We ran GGA-PBEsol on Y$_{2}$Ni$_{2}$AlGa$_{3}$ (Cm) and found that its density of states within about 0.4 eV of the Fermi level is 0.446 states/eV per atom, its shear modulus (Hill average) is 55.66 GPa, its Young's modulus (Hill average) is 141.1 GPa, its highest zone-centre vibration of the computed cell is 333.2 cm⁻¹, its energy of mixing from YNiGa2 and YNiAl2 in the Cmcm structure is -1.032 meV/atom and its Poisson's ratio (Hill average) is 0.267. We ran HSE on MnIn$_{2}$SnO$_{6}$ (R$\bar{3}$) (remark: not the ground state) and found that its density of states within about 0.4 eV of the Fermi level is 0.002 states/eV per atom and its largest spin moment on one atom is 4.460 μB. We ran GGA-PBEsol on a Hg substitutional on In (12-fold site) in LaFeIn$_{5}$ (P4/mmm) (1 in 20) (remark: not the ground state) and found that its density of states within about 0.4 eV of the Fermi level is 0.695 states/eV per atom, its spin polarisation near the Fermi level is -43.24 %, its net spin moment of the cell is 4.881 μB and its largest spin moment on one atom is 1.594 μB. When a Pd substitutional on Ag in ScAgGa (P$\bar{6}$m2) (16.7% Pd) is calculated with HSE12s, the density of states within about 0.4 eV of the Fermi level is 0.441 states/eV per atom.